Computed values

HSE06@PBE gives a (110)-oriented surface of NaCl (11.9 Å thin film) an ionisation energy of 7.30 eV. When NaCl (Fm-3m) is measured, the ionisation energy is 9 eV.
HSE06@PBE predicts that S$_\text{F}$ in Ca$_{3}$PbF$_{8}$ in Pm-3m (on 1 of 16 sublattice sites) has a computed maximum gap around the Fermi energy of 3.808 eV, a computed HOMO-LUMO gap of 1.423 eV, a total spin magnetic moment of the cell of 1 Bohr magnetons and a highest spin moment of any atom of 0.288 Bohr magnetons.
r²SCAN+rVV10 gives a sheet of 2H-PbI2 in P-3m1 (3 layers) a computed minimum direct band gap of 2.743 eV. Measurements on bulk PbI2 (hexagonal, P-3m1) find a band gap of 2.32 eV (298 K).
PW91 gives the (100) surface of CaFeCoAs2 in I-4m2 (7.8 Å film) (remark: doubtful) an electronic density of states near the Fermi level (within about 0.2 eV) of 0.910 states/eV per atom.
DFT (PBEsol) gives a (10-10)-oriented surface of hexagonal diamond Si in P6$_{3}$/mmc (H-capped slab of thickness 16.6 Å) a surface formation energy with respect to the bulk and H$_{2}$ molecules of 0.201 J/m^2.
optB88-vdW gives Se$_\text{S}$ in Hf$_{2}$S in P6$_{3}$/mmc (on 1 of 8 sublattice sites) (remark: doubtful) an electronic density of states near the Fermi level (within about 0.4 eV) of 0.423 states/eV per atom.
PBE0 gives InGa2AlO6 in R3 a computed E$_{gap}$ of 5.47 eV.
r2SCAN meta-GGA gives F$_\text{O}$ (4-fold site) in hexagonal InGaO$_{3}$ (x_F = 16.7%) a computed maximum gap around the Fermi energy of 1.417 eV and a computed HOMO-LUMO gap of 0.000 eV. In the lab, undoped InGaO3 (β-Ga2O3 type, C2/m) shows a band gap of 3.3 eV (approximate).